Calculated properties

Formula & Symmetry & Method & Reflectance (450 nm) [%] & Reflectance (550 nm) [%] & Reflectance (633 nm) [%] & Reflectance (650 nm) [%] \\
\hline
ScPd4Sb & C2/m, #12 & r2SCAN meta-GGA & 47 & 46 & 48 & 48 \\